Computed values

amorphous InGaZnO4 of low density (4.75 g/cm³), O atom (bonded to 2 In and 1 Ga; 3.99 Å from the defect) at interstitial H (charge -1; as a hydroxyl; nearest metals Ga at 2.4 Å, Zn at 2.6 Å, In at 2.6 Å, Ga at 3.0 Å and Ga at 3.1 Å)
functional: r²SCAN
remark: not checked against measurements; a learned potential made the glass; metals trap two of the electrons, and in HSE06 such forms are almost never as stable as charge +1; includes a lasting rearrangement of the glass; without the cell's charged background, about 0.2 eV higher per unit of positive charge; with the core hole its sign may differ
O 1s BE shift (initial state only) vs. mean O BE of the defect-free film: -0.18 eV
initial-state ΔBE(O 1s) vs. the same atom without the defect: 0.24 eV